Pb2BiVO6 (P4/mmm); r2SCAN meta-GGA (remark: not the ground state); net magnetization: 0.11 μB per atom
NaVO2 (R-3m), -1.5% biaxial strain in the (001) plane; PBE+U (remark: not the ground state); net magnetization: 0.50 μB per atom